Computed values

Task: estimate the DFT (r2SCAN) result for Nb9Te8 (space group P1).
Answer: C25 -4.8 GPa, C26 -6.3 GPa, C34 1.1 GPa and C36 -1.3 GPa

Q: What does r2SCAN with HSE06 band edges give for the Nb_Ti defect in titanium orthosilicate (TiSiO4) (space group F-43m, #216) (remark: further charges may be stable)?
A: The charge-state transition level (+/0) referenced to the VBM is 4.60 eV and the charge-state transition level (+/0) under the CBM is 1.26 eV.

Task: estimate the hybrid DFT (HSE06) result for the H_i defect in CdMgGe2As4 (space group I-4, #82).
Answer: charge-state transition level (+/−) referenced to the VBM 0.99 eV and charge-state transition level (+/−) under the CBM 0.12 eV

Q: What does r2SCAN + SOC give for Fe13Si3 (space group Amm2)?
A: The MCA constant is 0.0084 MJ/m³ and the magnetocrystalline anisotropy energy is 0.0007 meV per magnetic atom.

Task: estimate the hybrid DFT (HSE06) result for the Cr_i defect in ZB indium arsenide (remark: further charges may be stable).
Answer: charge-state transition level (2+/+) referenced to the VBM 0.01 eV and charge-state transition level (2+/+) under the CBM 0.42 eV

Task: estimate the r2SCAN+rVV10 result for PuEr2Cs3S6 (space group C2/m, #12).
Answer: Pu spin moment magnitude (with SOC, without 4f moments) 4.55 Bohr magnetons and total spin magnetization (SOC included, 4f moments excluded) 4.85 μB per formula unit

Task: estimate the hybrid DFT (HSE06) result for Fe3S8 (space group R-3, #148).
Answer: calculated E_g 0.75 eV

Task: estimate the r2SCAN+rVV10 result for PtIrBa2N (space group P4/mmm, #123).
Answer: magnitude of the Ir quadrupole coupling constant 1343 MHz and highest pure quadrupole resonance frequency of iridium 672 MHz

Task: estimate the r2SCAN + SOC result for NiCr4V5 (space group P4/mmm, #123).
Answer: Ni orbital magnetic moment (spin quantization axis along c) 0.018 Bohr magnetons and orbital moment μ_L of Ni for spins parallel to the a axis 0.016 Bohr magnetons

Q: What does r2SCAN with HSE06 band edges give for the Al_Ti defect in MgTi2O10P2 (space group P21/c, #14) (growth conditions giving the lowest defect formation energy)?
A: The energy of formation for net charge 0 with the electron chemical potential at the VBM is 1.80 eV.

Q: What does r2SCAN+rVV10 with HSE06 band edges give for Mg(0001) on top of Si3N4(10−10) (α-silicon nitride type)?
A: The n-type SBH is 3.01 eV.

Q: What does r2SCAN + SOC give for MnV3Nb2 (space group R-3m, #166)?
A: The μ_orb of V (spins ∥ [−0.05 −0.09 1]) is -0.004 Bohr magnetons.